Calculated properties

Crystal & Symmetry & System & Theory & Remark & Ionization potential (IP) [eV] \\
\hline
antifluorite magnesium germanide & Fm-3m, #225 & (111) surface, 7.3 Å thick & r²SCAN & - & 3.42 \\
clinopyroxene magnesium metagermanate & C2/c, #15 & (001) surface, 5.1 Å thick & HSE06@PBE & - & 7.74 \\
CdCl2 & R-3m & sheet, 3 layers & PBE+D3(BJ) & - & 7.96 \\
Mo4S3SeTe4 & - & isolated sheet & HSE06 & doubtful & 6.19 \\
BaSeS3 & P21/m & (001) surface, 20.4 Å film & RPBE & - & 4.84 \\
AgAs2CuS2 & Pmn21, #31 & (100) surface, 5.8 Å thick & LDA & - & 5.18 \\
ordered W0.5Mo0.5Se2 & Cm, #8 & isolated sheet, 1 monolayer & r²SCAN+D3(BJ) & - & 5.43 \\
AsGa2N & R3m, #160 & (11-20) surface, 7.2 Å thick & PBEsol & - & 4.60 \\
AgBr3Li2 & C2/m, #12 & (010) surface, 6.0 Å thick & PBE0@PBE & - & 7.44 \\
As2GaIn2Sb & P3m1, #156 & (11-20) surface, 8.6 Å thick & PBEsol & - & 4.83 \\
S8SnTi3 & P-3m1, #164 & isolated sheet, 1 monolayer & r²SCAN+rVV10 & - & 6.35 \\
CuPt-ordered InGaP2 & R3m & (11-20) surface, 4.1 Å film & PW91 & - & 5.42 \\